First-principles data

[PET-MAD-S 1.6 (machine-learned potential)] B1 columbium carbide, carbon-site bromine, sublattice concentration 1/16: substitution energy = 3.14 eV
[DFT (PBEsol)] Sr2Pt2InSn3 [Cm] (remark: without LO-TO splitting): top optical phonon = 164 cm⁻¹
[WC] CaYSn2 [P4/mmm, #123]: density of states within about 0.4 eV of the Fermi level = 0.603 states/eV per atom
[SG4] Zr4AuGaN2 [P-6m2, #187], neutral gallium vacancy, 32-atom supercell, elemental reference states (remark: doubtful: it includes the strain energy of another functional's geometry): defect formation energy = 3.17 eV
[DFT (PBEsol)] ScPtAg [P4/nmm] (remark: without LO-TO splitting): top optical phonon = 233 cm⁻¹
[vdW-DF-cx] CsRbCd8P4Bi2 [C2/m, #12]: density of states within about 0.4 eV of the Fermi level = 0.129 states/eV per atom
[HISS] FrRuF6 [R-3m, #166], (11-20) surface, 4.1 Å thick film: electron affinity = 5.40 eV
[DFT-LDA] MoCr [Cmmm, #65], (010) surface, 12.8 Å thick film: density of states within about 0.2 eV of the Fermi level = 0.835 states/eV per atom
[r2SCAN meta-GGA] molybdenum mononitride (MoN) [P6_3/mmc, #194]: density of states within about 0.4 eV of the Fermi level = 0.400 states/eV per atom
[r2SCAN meta-GGA] Cu2ZrTe3 [C2/m, #12], (001) surface, 7.1 Å thick film: density of states within about 0.2 eV of the Fermi level = 0.095 states/eV per atom
[r2SCAN meta-GGA] Ta4Nb2C3 [P3m1, #156], neutral tantalum-on-niobium antisite defect (site 1 of 2), 36-atom supercell: density of states within about 0.4 eV of the Fermi level = 0.277 states/eV per atom
[GAM] RbLiZnO2 [C2/m]: mean electron mass = 0.35 electron masses
[rVV10] PtSnMoS6 [P312, #149], atomically thin sheet, 3-layer: electron affinity = 5.75 eV
[HSE12s] BeCdSe2 [Pna2_1, #33], (010) surface, 11.9 Å thick film (remark: doubtful: it includes the strain energy of another functional's geometry): surface energy = 0.34 J/m²
[HSEsol] MgZn3SeTe3 [Cm, #8], neutral magnesium-on-zinc antisite defect (next to 1 Se and 3 Te), 32-atom supercell: calculated widest gap near the Fermi level = 1.858 eV, calculated gap between filled and empty levels = 1.858 eV
[r2SCAN+rVV10] LuCoH3 [Cmcm], (100) surface, 3.5 Å film: largest spin moment on one atom = 0.975 μB